Calculated properties

Crystal	Space group	Method	Remark	Result
Lu₂Au₂In	P4/mbm	r2SCAN + spin-orbit coupling	not checked against measurements; the phonons aren't converged; the lattice has imaginary phonons at 295 K in one or more functionals	ρ₀λ product along a (constant mean free path approximation) 31.0 ×10⁻¹⁶ Ω m²; resistivity–mean free path product for transport along c, constant-λ approximation 9.01 ×10⁻¹⁶ Ω m²; (ρ₀λ)_avg, average over transport directions, constant mean free path 17.1 ×10⁻¹⁶ Ω m²
ZrPtGa	P-62m	DFT (PBEsol)	not checked against measurements; the phonons aren't converged; the lattice has imaginary phonons at 295 K in one or more functionals	ρ₀λ product along a (constant mean free path approximation) 345 ×10⁻¹⁶ Ω m²; resistivity–mean free path product for transport along c, constant-λ approximation 9.66 ×10⁻¹⁶ Ω m²; (ρ₀λ)_avg, average over transport directions, constant mean free path 27.5 ×10⁻¹⁶ Ω m²
LuAlSi	Cmcm	HSE06 hybrid DFT	not checked against measurements	ρ₀λ product along a (constant mean free path approximation) 12.5 ×10⁻¹⁶ Ω m²; (ρ₀λ)_b, constant mean free path 30.0 ×10⁻¹⁶ Ω m²; resistivity–mean free path product for transport along c, constant-λ approximation 21.1 ×10⁻¹⁶ Ω m²; (ρ₀λ)_avg, average over transport directions, constant mean free path 18.7 ×10⁻¹⁶ Ω m²